amorphous SiO2 with 4.1 OH per nm², carrying the product of O-H* + Ru(dmpd)2 → O-Ru(dmpd)* + Hdmpd, reaction Ru(dmpd)* + H2 → RuH* + Hdmpd, A = 1.45 nm² per cell by rev-vdW-DF2//r2SCAN+rVV10 (remark: not checked against measurements; a spin crossing wasn't calculated; one patch of a glass that a learned potential made; the precursor's own reaction is doubtful; the slab has a lower form) → activation energy from the adsorbed state 0.40 eV, apparent barrier (transition state vs. separated reactants) -0.12 eV
H-terminated Si(111), reaction Si3H8(g) + H* → Si2H5* + SiH4(g) (exchange with a surface group; the molecule's Si atom gives one of its own H atoms to the leaving group, and takes the surface's) at a surface Si atom, in-plane supercell area of 1.15 nm² by rev-vdW-DF2//r2SCAN+rVV10 (remark: not checked against measurements; the saddle covers only part of the step) → energy barrier relative to the adsorbed reactants 1.58 eV, ΔE‡ relative to separated reactants 1.23 eV, reverse barrier from the adsorbed products 1.86 eV, overall barrier height including desorption, max(E$_j$ − E$_i$) over all states i and later states j 1.58 eV